Computed values

* orthorhombic Ti₂YO₅ (space group Pmn2₁, orthorhombic), gap: HSE06, wavelength: 589, thickness: 500: r2SCAN+U with independent particles and HSE06's gap spread of the onset of absorption between polarisations 0.02 eV, absorption coefficient at 589 nm 34.95 per μm, limiting solar efficiency of a film 500 nm thick 16.0 %, electronic permittivity by independent particles 4.48